PBE run on GeSiO4 (space group P21/c, monoclinic), (001) face, 4.7-Å-thick slab finished: CBM depth below vacuum = 4.20 eV
PBEsol run on RuS2 (space group Pnnm, orthorhombic), (100) face, 6.8-Å-thick slab finished: γ_surf = 2.04 J m-2
r2SCAN run on C49 TiSi2, (001) face, 3.5-Å-thick slab finished: work function Φ = 4.35 eV; vs measured: TiSi2 (Fddd): work function = 3.95 eV
r2SCAN run on ZnO (space group I4/mmm, tetragonal), neutral O-site vacancy, 32-atom supercell at -0.8% equibiaxial strain parallel to (001), Zn-rich growth conditions (remark: doubtful: it includes the strain energy of another functional's geometry) finished: formation energy E_f = 1.59 eV
PBEsol run on Al2CS (space group R3m, rhombohedral), P on the S site, dopant: P, 14.3% finished: lattice parameter a = 3.404 Å, c-axis lattice parameter = 18.92 Å, ⟨d_NN⟩ at the dopant site = 1.804 Å, relative change in volume per atom = 0.210 %
PBEsol run on alpha-cristobalite SiO2 (space group P41212), (100) surface, 5.0 Å film finished: γ_surf = 0.69 J m-2; vs measured: SiO2 (phase not stated): mean surface energy = 0.287 J/m² (surface free energy in vacuo)
HSEsol run on rock-salt NaI, (110) face, 6.8-Å-thick slab finished: calculated band-gap energy = 3.93 eV; vs measured: bulk NaI (Fm-3m): band gap = 5.9 eV
r2SCAN run on wolframite-type InTaO4, neutral In-site vacancy, 24-atom host supercell finished: total spin magnetic moment of the cell = 3 Bohr magnetons, maximum spin magnetic moment on a single atom = 0.617 Bohr magnetons
r2SCAN run on VTaC2 (space group R-3m, rhombohedral), (11-20) face, 9.2-Å-thick slab finished: work function Φ = 4.09 eV
PBEsol run on Be3ZnO3Se (space group Pm), neutral Zn vacancy, 32-atom cell finished: mean outward relaxation of the nearest neighbours around the defect = 0.136 Å, largest host-atom relaxation distance = 0.303 Å
PBEsol run on MgZn4SSe4 (space group R3m, rhombohedral), (11-20) face, 6.0-Å-thick slab finished: calculated minimum direct energy gap = 2.158 eV
r2SCAN run on Hf2Zr4Ni3Pt3Ge6 (space group P-4m2, tetragonal) finished: conduction-band effective mass = 0.62 m_e
PBE run on B2AlN3 (space group I-4m2), (100) surface, 8.2 Å film finished: CBM depth below vacuum = 3.88 eV
SevenNet-l3i5 (machine-learned potential) run on Cu2ZnSnS4 (space group I-4, tetragonal), In on the Sn site, 1 out of 4 finished: substitution energy E_sub = -0.32 eV
PBEsol run on Zn5Se3Te2 (space group Imm2, orthorhombic), (100) face, 8.2-Å-thick slab finished: mean nearest-neighbor separation = 2.439 Å, slab thickness between the outermost nuclei = 6.906 Å, min. internuclear distance = 2.387 Å
PBE+D3(BJ) run on Be3Cu (space group C2/m, monoclinic), neutral Be-site vacancy (site 2 of 3), 24-atom host supercell finished: D(E) averaged from about 0.4 eV below to about 0.4 eV above E_F = 0.164 states/eV per atom
PET-MAD-S 1.6+D3(BJ) (machine-learned potential) run on Ga4P3N (space group P-43m) finished: GaN–GaP mixing energy (F-43m endmembers as reference) = 164.2 meV/atom
HSE06@PBE run on RbLiS (space group P4/nmm), (100) surface, 10.9 Å film finished: CBM depth below vacuum = 1.43 eV
PBEsol run on Ga4As2BrCl (space group Pm, monoclinic) finished: atomic volume = 27.0 Å³ per atom
BLYP run on CdO (space group Fm-3m, cubic), (001) face, 14.1-Å-thick slab (remark: doubtful: it includes the strain energy of another functional's geometry) finished: γ_surf = 0.27 J m-2; vs measured: CdO (Fm-3m): mean surface energy = 0.5 J/m² (rough surface enthalpy from heat of dissolution of powder, heat of solution calorimetry)
LDA run on hexagonal NiSe, In on the Ni site, 1 out of 16 (remark: doubtful) finished: substitution energy E_sub = 1.02 eV
PBEsol run on TaNbN2 (space group P-3m1), (10-10) surface, 7.6 Å film finished: D(E) averaged from about 0.2 eV below to about 0.2 eV above E_F = 0.480 states/eV per atom
PBE run on Zn6GaAl3O12 (space group Cm, monoclinic) finished: E_form = -1.92 eV per atom
rev-vdW-DF2 run on AlB2-type NbB2, Hf on the Nb site, 1-in-8 doping, with +1.2% equibiaxial strain parallel to (0001) finished: D(E) averaged from about 0.4 eV below to about 0.4 eV above E_F = 0.311 states/eV per atom